cluster of 4 Ti atoms on the bare TiN(100) surface, lowest flat-lying form by r2SCAN+rVV10 -> min. d(Ti–Ti), intracluster 2.61 Å, shortest bond length to surface N 1.93 Å, Bader charge transfer from the cluster to the support (positive when the cluster loses electrons) 1.39 e, net spin magnetisation of the cluster by Hirshfeld partitioning 1.3 μ_B, metal–support adhesion energy of the whole cluster, with the free cluster held in its adsorbed shape (positive if bound) 10.10 eV
reaction Ru(EtCp)(dmpd)* → Ru(dmpd)* + (EtCp)* on Ru(0001) precovered with 1.3 (EtCp) per nm², 1.59 nm² cell, dmpd: 2,4-dimethylpentadienyl by harmonic transition-state theory on RPBE//rev-vdW-DF2 (remark: DFT didn't follow the whole path; the saddle is mainly another motion than the bond's breaking; may be too fast, as any rise to the separated fragments isn't counted; the reactant is unbound in this method, so this means little) -> log10(k_f/s⁻¹) at 200 °C -2.3, log10(k_f/s⁻¹) at 300 °C 0.3, log10(k_f/s⁻¹) at 400 °C 2.2
near-interface Si dangling bond with three O back-bonds at SiO2/Si-strained Si0.75Ge0.25(001), 3.6 Å into the amorphous SiO2 from interface 2, total charge 0, reaction: Si-Cl + H2O → Si-OH + HCl by RPBE (remark: one path at one site in one model; not checked against measurements) -> E(TS) w.r.t. isolated passivated site (q = 0) + gas-phase H2O 1.58 eV, final-state energy relative to the isolated neutral passivated site and gas-phase H2O 0.33 eV
OH-containing amorphous SiO2 (OH/Si molar ratio 1/6, cell composition Si36O75H6), one Ar atom by rev-vdW-DF2 on r2SCAN+rVV10 geometries (remark: not checked against measurements; the glass is a bond-switching model) -> permeation energy barrier ΔE_perm (top of the easiest pathway through the glass, with the free gas as zero), median value for 5 cells 0.98 eV, median of E_TS − E_min for diffusion over 5 cells (TS: highest point of the easiest path through the glass, min: lowest-energy site) 1.24 eV
Si4O5N2 glass, one CO2 molecule, at one cell's bottleneck, in a ring of 8 Si, 4 N and 4 O atoms, centred 1.93 Å from the nearest atom of the undisturbed glass, closest contact C to O 2.29 Å by rev-vdW-DF2 on r2SCAN+rVV10 geometries (remark: not checked against measurements; a learned potential made the glass; for the intact gas, which may also react with the glass) -> activation energy of permeability (peak of the lowest-barrier path across the glass, gas-phase reference) 3.03 eV, migration barrier from the lowest-energy site to the highest saddle point on the most favorable path through the glass 3.25 eV
near-interfacial H_i defect in an a-HfO2/a-InGaZnO4 stack, 0.3 Å into the amorphous HfO2 from interface 1, bonded to 1 O at charge +1, bonded to 1 In + 1 Zn at charge -1, Fermi level at the VBM of amorphous InGaZnO4, against H2 molecules by HSE06 (remark: one site in one model; its depth differs with its charge; not checked against measurements) -> formation energy (q = -1) 3.87 eV
Nb (Im-3m), isolated 1.83 nm thick (100) slab, 11 atomic layers, 300 K, current along [011] by PBEsol + non-self-consistent spin-orbit coupling on rescaled r2SCAN geometries (remark: not checked against measurements) -> ballistic conductance per unit width at E − E_F = -0.2 eV 34.0 G₀/nm, ballistic conductance per unit width at E − E_F = -0.1 eV 31.6 G₀/nm, ballistic conductance per unit width at E − E_F = +0.1 eV 22.5 G₀/nm, ballistic conductance per unit width at E − E_F = +0.2 eV 20.7 G₀/nm
otherwise H-covered diamond(111), reaction CH3* → CH2* + H* (decomposition of an adsorbed fragment; the group's H moves to a surface C atom that is two bonds from its site) at two neighbouring top atoms (C-CH3 and bare C), 0.88 nm² cell by transition-state theory on RPBE//r2SCAN+rVV10 (remark: r2SCAN+rVV10 missed its lab check on barriers) -> base-10 logarithm of the rate constant in s⁻¹ for crossing the activation barrier at 700 °C 7.5, base-10 logarithm of the rate constant in s⁻¹ for crossing the activation barrier at 900 °C 8.5, base-10 logarithm of the rate constant in s⁻¹ for crossing the activation barrier at 1100 °C 9.2
cleavage of the Si–N bond by aqueous F⁻ in the Si(NH2)3-N(CH3)2 cluster model of SiCN, 3 further explicit waters, etchant at 1 mol/L, associative path by ωB97M-V/C-PCM//B3LYP-D4 (remark: this method missed its lab check) -> ΔG of the reactant complex vs. separated reactants (25 °C) 38.9 kJ mol⁻¹, ΔG‡(TS1) vs. separated reactants (Si–F formation, 25 °C) 76.8 kJ mol⁻¹, Gibbs free energy of the first intermediate (adduct) relative to the separated reactants at 25 °C 60.0 kJ mol⁻¹, G(INT2, adduct) − G(separated reactants) at 25 °C 42.4 kJ mol⁻¹, relative Gibbs energy of TS3 (Si-N scission, 25 °C, separated reactants = 0) 58.0 kJ mol⁻¹, relative free energy of the product complex (PC) at 25 °C, with the sum of the isolated reactants set to zero 2.0 kJ mol⁻¹
MoF6/chlorinated rutile-TiO2(110) (Cl_t 2.6 nm⁻², Cl_br 2.6 nm⁻²), coverage 0.87 per nm², intact by r2SCAN+rVV10 (remark: not checked against measurements; depends on the slab's thickness) -> adsorption energy, defined as E(adsorbate/surface) − E(surface) − E(free adsorbate) -0.86 eV
Ge (Fd-3m) doped with 1.85 at.% substitutional Ga (8.1×10²⁰ cm⁻³), periodic array of neutral dopants, at the undoped r2SCAN lattice, no spin-orbit coupling, conduction band edge taken at L by LAK on r2SCAN geometries (remark: not checked against measurements) -> host-core-aligned shift of the valence band maximum (VBM) with doping 0.116 eV, Bloch character retained by the valence band edge 97 %, Ga share of the VB edge 3.3 %, energy shift of the bottom of the conduction band on doping, with the cores of the host atoms lined up 0.067 eV, conduction-band-edge spectral weight after doping 98 %, percentage contribution of gallium to the conduction band minimum (CBM) 0.9 %
the reaction CH3CHCH* → CH3CCH* + H* on Si-terminated NbSi2(10-12) by RPBE//rev-vdW-DF2 (remark: not checked against measurements) -> reaction energy at infinite separation of the adsorbed species -0.01 eV
Nd-doped wurtzite GaN with Nd on 4.17% of cation sites, stress-free, one quasi-random Ga46Nd2N48 cell, uniform polarization reversal through the layered hexagonal structure by r2SCAN+rVV10 (remark: not checked against measurements) -> polarization reversal barrier 464.8 meV per formula unit, energy difference between the reversed and initial states at fixed dopant positions 0.0 meV per formula unit, spontaneous polarization P_s (half the switched charge along c) 131.0 μC cm⁻²
oxygen-doped wurtzite Al0.83Sc0.17N (12.5% of the anion sites) with 4.17% compensating cation vacancies, stress-free, one quasi-random Al38Sc8N42O6 cell, single domain by r²SCAN (remark: not checked against measurements) -> C11 320 GPa, C12 132 GPa, C13 119 GPa, C33 251 GPa, C44 102 GPa
a-InGaZnO (In:Ga:Zn = 1:4:1), O atom (neighbours Ga at 1.99 Å (which has 4 O), In at 2.10 Å (5 O), In at 2.19 Å (6 O), In at 2.23 Å (6 O); 2.78 Å from the defect) at an O vacancy (charge +1; the missing O was bonded to 2 Ga; nearest metals Ga at 1.9 Å, Ga at 2.4 Å, Zn at 2.7 Å, Ga at 2.9 Å and Zn at 3.0 Å) by r²SCAN (remark: a learned potential made the glass; this form is never the stable one in HSE06) -> local s spin magnetization inside the PAW sphere 0.010 electrons, p spin population ρ_p inside the atom's PAW sphere 0.050 electrons
a-Al2O3/a-InGa3Zn2O8 stack, O atom (bonded to 1 H at 0.96 Å, 1 Al at 1.88 Å and 1 Ga at 1.97 Å; bonded to the added H; 0.4 Å into the amorphous Al2O3 from the interface) at an O vacancy with added 2 H (charge +2; 0.9 Å into the amorphous InGa3Zn2O8 from the interface) in a stack by PBEsol ΔSCF on HSE06 geometries (remark: atoms' shifts narrowly missed their lab check; one small model of the interface; includes a wider rearrangement of the stack) -> O 1s chemical shift relative to the same atom in the absence of the defect 1.35 eV, ΔE_B^initial(O 1s) vs. the same atom without the defect 0.67 eV, final-state contribution to the O 1s core-level shift relative to the same atom without the defect 0.68 eV